At the PET-OMAD-S (machine-learned potential) level, fluorite-type PtGa<sub>2</sub> shows a lowest ω<sub>opt</sub>(Γ) (< 0 if imaginary) of 169.4 cm-1.